Simulation summary

| compound | space group | system | method | remark | relative resistivity change in a transverse magnetic field (orbital effect, averaged over three axes, B times mean free path of 100 T nm) [%] | relative resistivity change in a transverse magnetic field (orbital effect, averaged over three axes, B times mean free path of 1000 T nm) [%] | orbital contribution to the longitudinal magnetoresistance at Bλ = 100 T nm, averaged over x, y and z [%] | orbital contribution to the longitudinal magnetoresistance at Bλ = 1000 T nm, averaged over x, y and z [%] |
|---|---|---|---|---|---|---|---|---|
| Ti<sub>2</sub>Ni<sub>2</sub>In | P4<sub>2</sub>/mnm | r2SCAN lattice parameters and atomic positions | HSE06 + Boltzmann transport with a constant mean free path | not checked against measurements | 1.8 | 28 | 1.2 | 16 |
| Zr<sub>5</sub>Sn<sub>3</sub>P | P6<sub>3</sub>/mcm | r2SCAN lattice parameters and atomic positions | r²SCAN with spin–orbit coupling + Boltzmann transport with a constant mean free path | not checked against measurements | 4.3 | 92 | 1.8 | 26 |